Mg2Ca6Sr [No. 12]
functional: r²SCAN
average Bader volume per Sr atom: 28.7 Å³
average Bader volume per Ca atom: 27.7 Å³
average Bader volume per Mg atom: 77.5 Å³

Al12ZrMg16 [No. 160]
functional: r²SCAN
average Bader volume per Mg atom: 8.2 Å³
average Bader volume per Zr atom: 21.8 Å³
average Bader volume per Al atom: 34.5 Å³

GaSeS [P1]
functional: r2SCAN+rVV10
average Bader volume per Ga atom: 13.3 Å³
average Bader volume per Se atom: 28.8 Å³
average Bader volume per S atom: 27.8 Å³

Al2FeY6 [No. 189]
functional: r²SCAN
average Bader volume per Y atom: 20.8 Å³
average Bader volume per Fe atom: 37.0 Å³
average Bader volume per Al atom: 40.4 Å³

ZrMn2LiSe6 [No. 164]
functional: r2SCAN+rVV10
average Bader volume per Li atom: 3.6 Å³
average Bader volume per Mn atom: 10.8 Å³
average Bader volume per Zr atom: 13.0 Å³
average Bader volume per Se atom: 29.3 Å³

Sr2MgAu4Zn3 [P-4m2]
functional: r²SCAN
average Bader volume per Sr atom: 19.5 Å³
average Bader volume per Mg atom: 7.4 Å³
average Bader volume per Au atom: 30.6 Å³
average Bader volume per Zn atom: 16.5 Å³

ZnGeF4 [No. 2]
functional: r2SCAN+rVV10
average Bader volume per Zn atom: 8.8 Å³
average Bader volume per Ge atom: 17.6 Å³
average Bader volume per F atom: 13.0 Å³

Pd5SrSi3 [No. 63]
functional: r²SCAN
average Bader volume per Sr atom: 19.2 Å³
average Bader volume per Pd atom: 18.8 Å³
average Bader volume per Si atom: 14.2 Å³

BiNi4La2As3 [No. 115]
functional: r²SCAN
average Bader volume per La atom: 21.1 Å³
average Bader volume per Ni atom: 14.0 Å³
average Bader volume per Bi atom: 22.8 Å³
average Bader volume per As atom: 20.6 Å³

Ni9Ge2Sb [No. 123]
functional: r²SCAN
average Bader volume per Ni atom: 10.9 Å³
average Bader volume per Ge atom: 12.6 Å³
average Bader volume per Sb atom: 15.6 Å³

bismuth orthoborate (BiBO3) [No. 13]
functional: r²SCAN
average Bader volume per Bi atom: 18.5 Å³
average Bader volume per B atom: 1.6 Å³
average Bader volume per O atom: 14.9 Å³

rubidium chromate (Rb2CrO4) [No. 62]
functional: r²SCAN
average Bader volume per Rb atom: 25.3 Å³
average Bader volume per Cr atom: 7.1 Å³
average Bader volume per O atom: 18.0 Å³

GaH2Br5 [No. 1]
functional: r2SCAN+rVV10
average Bader volume per Ga atom: 13.0 Å³
average Bader volume per H atom: 4.6 Å³
average Bader volume per Br atom: 38.0 Å³

Zr7Ca2O16 [No. 148]
functional: r²SCAN
average Bader volume per Ca atom: 12.0 Å³
average Bader volume per Zr atom: 10.0 Å³
average Bader volume per O atom: 13.5 Å³

Bi2O3 [Pbcn]
functional: r2SCAN+rVV10
average Bader volume per Bi atom: 21.1 Å³
average Bader volume per O atom: 14.3 Å³

Ba2Pb [Pnma]
functional: r²SCAN
average Bader volume per Ba atom: 35.2 Å³
average Bader volume per Pb atom: 65.5 Å³

VHP2O7 [No. 4]
functional: r2SCAN+U
average Bader volume per V atom: 8.1 Å³
average Bader volume per H atom: 1.7 Å³
average Bader volume per P atom: 2.8 Å³
average Bader volume per O atom: 15.8 Å³

Pd3MgCa2 [No. 166]
functional: r²SCAN
average Bader volume per Ca atom: 14.2 Å³
average Bader volume per Mg atom: 6.7 Å³
average Bader volume per Pd atom: 27.6 Å³

SnBiTlS3 [No. 11]
functional: r2SCAN+rVV10
average Bader volume per Tl atom: 29.3 Å³
average Bader volume per Bi atom: 21.9 Å³
average Bader volume per Sn atom: 22.7 Å³
average Bader volume per S atom: 27.3 Å³

K3Na(SeO4)2 [C2/c]
functional: r²SCAN
average Bader volume per K atom: 19.2 Å³
average Bader volume per Na atom: 8.2 Å³
average Bader volume per Se atom: 8.2 Å³
average Bader volume per O atom: 17.5 Å³

Eu2PI [No. 166]
functional: r2SCAN+rVV10
average Bader volume per Eu atom: 21.6 Å³
average Bader volume per P atom: 36.0 Å³
average Bader volume per I atom: 44.7 Å³

PtPdRhSb [No. 129]
functional: r²SCAN
average Bader volume per Rh atom: 15.5 Å³
average Bader volume per Pd atom: 14.8 Å³
average Bader volume per Pt atom: 17.5 Å³
average Bader volume per Sb atom: 16.0 Å³

Cr2PdAg2O6 [No. 12]
functional: r2SCAN+U
average Bader volume per Ag atom: 22.3 Å³
average Bader volume per Pd atom: 11.0 Å³
average Bader volume per Cr atom: 7.7 Å³
average Bader volume per O atom: 12.1 Å³

Sr(IO3)2·H2O [No. 15]
functional: r²SCAN
average Bader volume per Sr atom: 16.9 Å³
average Bader volume per H atom: 1.7 Å³
average Bader volume per I atom: 17.7 Å³
average Bader volume per O atom: 15.8 Å³